Simulation summary

Calculations on the point defect W<sub>Mg</sub> in normal spinel MgAl<sub>2</sub>O<sub>4</sub> with r²SCAN (remark: this charge state isn't settled) yield a QTAIM charge of the W atom with the defect in the -1 charge state of 0.70 e.

With r²SCAN, we obtain for the point defect W<sub>Al</sub> in luzonite Ga<sub>3</sub>AlAs<sub>4</sub> (space group P-43m) (ordered phase of the alloy) (remark: this charge state isn't settled) a QTAIM charge of the W atom with the defect in the 0 charge state of 0.88 e.